Calculated properties

r2SCAN+U predicts that a (010)-oriented surface of Li₄MoO₅ (P1̄, triclinic) has a surface energy γ of 0.58 J m⁻².
DFT (r2SCAN) gives Ni₃CuGa₃Al (R3, rhombohedral) a V/N of 12.4 Å³/atom.
DFT (r2SCAN) predicts that SrCaY₂Co₂Ru₂Si₄ (P222₁, orthorhombic) has a net magnetic moment μ of 0.06 Bohr magnetons per atom.
DFT (r2SCAN) predicts that a (211)-oriented surface of PtZn₃ (Pm3̄n, cubic) has a surface energy γ of 1.28 J m⁻².